DFT results

According to ωB97M-V/SMD//B3LYP-D4 with no outer waters, the aqueous [In(H3SiO4)(OH)(H2O)4]⁺ ion (octahedral, singlet, ligand bound by 1 O, protonated at O ×3; ligand, in any protonation state: silicate) has a Wiberg bond order from In to the ligand's O of 0.47, a Wiberg bond order from In to hydroxide of 0.60, a lowest Wiberg bond order from In to water of 0.26 and a highest Wiberg bond order from In to water of 0.27.